formula, case, functional, N kinetic energy perpendicular to the surface at 38.28 fs [eV], N kinetic energy perpendicular to the surface at 45.78 fs [eV], N kinetic energy perpendicular to the surface at 57.66 fs [eV], N kinetic energy perpendicular to the surface at 72.64 fs [eV], N kinetic energy perpendicular to the surface at 86.63 fs [eV]
"bare θ-TaN(0001), ending in Ta", "recoil ejection of N from the surface, single trajectory, N bonded to 6 Ta atoms of the slab and 1.47 Å lower than the highest atom, given 11.13 eV of kinetic energy along the outward normal, 0.89 nm² supercell, T = 0 K", r²SCAN molecular dynamics, 3.30, 1.91, 1.12, 0.77, 0.64